Q: What does MS1 give for HfTa4Sb4 in #87 (remark: doubtful: it includes the strain energy of another functional's geometry)?
A: The energy of mixing from Hf5Sb4 and Ta5Sb4 in the I4/m structure is 41.98 meV/atom.